{"compound": "α-Fe2O3", "system": "+1.5% biaxial strain in the (0001) plane", "method": "r2SCAN meta-GGA", "remark": "doubtful: the run may have ended in a false, metastable or unconverged electronic or spin state", "directional harmonic mean hole mass ⟨1/m_h*⟩⁻¹ [m_0]": 1.620, "max. atomic spin moment m_s [μB]": 4.012, "experiment": "unstrained Fe2O3 (α, R-3c): ordered moment 4.9 μB (for Fe)"}
{"compound": "trigonal WMo3Se2Te6", "space_group": "P3m1, no. 156", "system": "-2.4% biaxial strain in the (0001) plane", "method": "rVV10", "directional harmonic mean hole mass ⟨1/m_h*⟩⁻¹ [m_0]": 0.804, "strain-induced change in total energy [meV atom⁻¹]": 13.96, "half-trace of the in-plane stress tensor (compression negative) [GPa]": -3.877}
{"compound": "monoclinic Ga3AlP3As", "space_group": "Cm, no. 8", "system": "+2% biaxial strain in the (001) plane", "method": "PBE+D3", "directional harmonic mean hole mass ⟨1/m_h*⟩⁻¹ [m_0]": 0.192, "strain-induced change in total energy [meV atom⁻¹]": 7.565, "half-trace of the in-plane stress tensor (compression negative) [GPa]": 2.792}
{"compound": "gamma-Ge3N4", "space_group": "Fd-3m", "method": "DFT (PBE)", "remark": "doubtful", "directional harmonic mean hole mass ⟨1/m_h*⟩⁻¹ [m_0]": 0.777}